compound  symmetry  system  theory  remark  result
amorphous In-Ga-Zn oxide (In:Ga:Zn = 1:3:6)  -  O atom (bonded to 1 Ga and 2 Zn; 3.07 Å from the defect) at interstitial H (charge -1; as a hydroxyl; nearest metals Ga at 2.3 Å, Zn at 2.4 Å, Zn at 2.5 Å, Zn at 2.6 Å and Zn at 2.6 Å)  LAK on r2SCAN geometries  such values missed their lab check; a learned potential made the glass; metals trap two of the electrons, and in HSE06 such forms are almost never as stable as charge +1; includes a lasting rearrangement of the glass  ¹⁷O C_Q 4.74 MHz
gaseous Ni(CO)(PH3)  -  name: carbonyl(phosphine)nickel  binary-encounter-Bethe (BEB) theory on Hartree-Fock orbitals with an ωB97M-V threshold  not checked against measurements; its ionization threshold is unsure; Hartree-Fock's electronic state may differ from DFT's  total electron-impact ionization cross section Q_ion(8 eV) 0.123 Å²; total electron-impact ionization cross section Q_ion(10 eV) 0.350 Å²; total electron-impact ionization cross section Q_ion(12 eV) 0.777 Å²; total electron-impact ionization cross section Q_ion(15 eV) 1.61 Å²; total electron-impact ionization cross section Q_ion(20 eV) 3.61 Å²; total electron-impact ionization cross section Q_ion(30 eV) 6.81 Å²
Ni5Ga3Sn2  Cmcm  r2SCAN structure, axes a < c < b  DFT (PBEsol)  -  ballistic-limit conductance per cross-sectional area, current crossing the (001) plane 0.460 ×10¹⁵ S/m²; ballistic-limit conductance per cross-sectional area, current crossing the (100) plane 0.704 ×10¹⁵ S/m²; ballistic-limit conductance per cross-sectional area, current crossing the (010) plane 0.504 ×10¹⁵ S/m²; ballistic-limit conductance per cross-sectional area, current crossing the (110) plane 0.704 ×10¹⁵ S/m²; ballistic-limit conductance per cross-sectional area, current crossing the (101) plane 0.694 ×10¹⁵ S/m²; ballistic-limit conductance per cross-sectional area, current crossing the (011) plane 0.500 ×10¹⁵ S/m²
amorphous In-Ga-Zn oxide (In:Ga:Zn = 1:2:1)  -  O atom (bonded to 1 In, 1 Ga and 1 Zn at 1.82 to 2.09 Å), defect-free, quenched sample 3  HSE06 on r2SCAN geometries  such values missed their lab check; a learned potential made the glass  ¹⁷O C_Q 6.12 MHz
tungsten (W)  Pm-3n  oxygen hopping between interstitial positions, under 1 bar each of H2O and H2, as if the solution stayed dilute and no compound formed  PBEsol + harmonic transition-state theory on rescaled r2SCAN geometries and vibrations  the same calculation in r2SCAN missed its lab check on diffusivities  log₁₀ of the permeability Φ (atoms m⁻¹ s⁻¹) at 100 °C -22.0; log₁₀ of the permeability Φ (atoms m⁻¹ s⁻¹) at 400 °C -3.3; log₁₀ of the permeability Φ (atoms m⁻¹ s⁻¹) at 800 °C 5.5
SnS2 (top)/GaS (bottom) bilayer with antiparallel orientation and AbbA AcB stacking  -  sites lettered from the bottom, anions in capitals, strained to a common lattice  rev-vdW-DF2  not checked against measurements  electrostatic potential offset between vacuum plateaus (top minus bottom) -31.0 mV
rutile stannic oxide  P42/mnm  complex formed by a substitutional nitrogen impurity at the oxygen site and a substitutional nitrogen impurity at the oxygen site, in its lowest form at each charge  r2SCAN meta-GGA  the supercell may bias an open shell's anisotropy; not checked against measurements  dΔE_f/dε for (001) in-plane biaxial strain (positive in tension), q = +2, εF = 0 at the VBM -4 meV/%; strain derivative of the defect formation energy for uniaxial stress along [100] (tensile strain positive), charge state +2, EF at the VBM, minimum over defect orientations -43 meV/%; upper limit over orientations of the formation energy vs. tensile strain slope, uniaxial stress along [100], charge +2, Fermi energy at the valence band edge 41 meV/%
(0001)-oriented wurtzite ZnO between short-circuited niobium-terminated NbN(111) electrodes  -  8 cation planes thick, rock-salt NbN strained to fit the film, single domain  PBEsol with a finer k-mesh on r2SCAN+rVV10 geometries  the same calculation in r2SCAN+rVV10 missed its lab check; an interface reacted; carriers spilled into the film in r2SCAN+rVV10, so barriers and fields reflect a pinned band edge, not the interface; includes any change in the interface's bonding  switching-induced shift of the electron injection barrier (P away from minus toward the electrode) -0.77 eV
Re_Mo–H_ad defect pair in a free-standing trigonal-prismatic (2H) MoSe2 monolayer  -  -  dielectric-dependent range-separated hybrid r2SCAN  -  charge state with the lowest formation energy at midgap EF 0.00 e; most positive thermodynamically stable charge 2 e; most negative stable charge state 0.00 e
gaseous Ti(SH)4⁻  -  doublet, anion of: tetrakis(sulfanyl)titanium  ωB97X-D3(BJ)  -  zero-point energy EZP 0.973 eV
aqueous reaction between the OH⁻ anion and Si(CH2SiH3)F2-CH2SiH3 (a cluster analogue of SiC or SiCO) that breaks the Si–C linkage  -  3 further explicit waters, etchant at 1 mol/L, associative path  ωB97M-V/SMD//B3LYP-D4  this method missed its lab check  G(reactant complex) − G(separated reactants) at 25 °C 30.0 kJ/mol; free energy of TS1 (Si–O formation with H transfer) relative to the isolated reactants at 25 °C 41.2 kJ/mol; Gibbs free energy of the intermediate (adduct) relative to the separated reactants at 25 °C -25.8 kJ/mol; G(TS2) − ΣG(isolated reactants) for Si–C bond breaking with H transfer at 25 °C 95.4 kJ/mol; relative free energy of the product complex (PC) at 25 °C, with the sum of the isolated reactants set to zero -105.4 kJ/mol
reaction NbI5(g) + SiH4(g) → Nb(SiH3)I4(g) + HI(g)  -  -  ωB97M-V//ωB97X-D3(BJ)  not checked against measurements  ΔHr(T = 298 K) 67.1 kJ/mol; Gibbs free energy of reaction at 100 °C and 1 bar 61.0 kJ/mol; Gibbs free energy of reaction at 200 °C and 1 bar 59.0 kJ/mol; Gibbs free energy of reaction at 300 °C and 1 bar 56.9 kJ/mol; Gibbs free energy of reaction at 400 °C and 1 bar 54.5 kJ/mol
gas-phase electron-impact dissociative ionization CFClBrI + e⁻ → I⁺ + CFClBr + 2e⁻  -  -  PBE0-D3(BJ)//ωB97X-D3(BJ)  -  thermochemical threshold at 0 K 12.14 eV
InGaZnO4 (R3m) with W on 6.25% of the In sites (7.7×10²⁰ cm⁻³)  -  crystal with Ga and Zn in separate layers, periodic array of neutral dopants, at the undoped r2SCAN lattice, site symmetry 3m, no spin-orbit coupling  TASK on r2SCAN geometries  the same calculation in HSE06 missed its lab check; dopant states pin the Fermi level, so the carrier count is an estimate  theoretical doping-induced band gap change between the host-like band edges 0.011 eV
Pca2₁ Hf0.5Zr0.5O2 with 6.25% Ti on the cation sites  -  (111) film at -1% biaxial strain, one quasi-random Hf15Zr15Ti2O64 cell  r2SCAN meta-GGA  not checked against measurements  mean strain-clamped static permittivity, electronic plus ionic 24.9; clamped out-of-plane dielectric constant of the film (static) 25.7; mean high-frequency relative permittivity 5.00; εaa(0) at fixed strain, a being the long axis 21.6; κ along b (static, fixed strain) 27.1; static k value along the polar c axis at fixed strain 26.1
aqueous ligand substitution [Sb(OH)3] + C4H6O6 → [Sb(C4H4O6)(OH)(H2O)] + H2O  -  ligand, in any protonation state: L-tartrate  ωB97M-V/C-PCM//B3LYP-D4 with no outer waters  not checked against measurements, and ωB97M-V/SMD's mean absolute error on binding constants is 8.1 log units  log_10 K (25 °C) 2.6